First-principles data

Calculations on CaRu2Ni3 (P6/mmm) with DFT (LDA) yield a magnetization M of 0.26 μB per atom.
With DFT-r2SCAN, we obtain for BaAg2Ga (R-3m) an E_f of -0.27 eV atom⁻¹.
With DFT-r2SCAN, we obtain for Mn2FeGe (F-43m) a calculated band gap of 0.00 eV.
Calculations on Hf3Zr3GeBi2 (P3) (SL with (m, n) = (2, 2)) with PET-MAD-S 1.6 (machine-learned potential) yield a K_0 of 107 GPa.